Simulation summary

Si vacancy with added 3 H near the interface of SiO2 on Si(001) (model 3), 3.4 Å deep in Si, measured from interface 1 / HISS (remark: one site in one model; shallow levels aren't counted) / stable charge with the Fermi level at the VBM of Si: 1 e / stable charge with the Fermi level at the CBM of Si: -1 e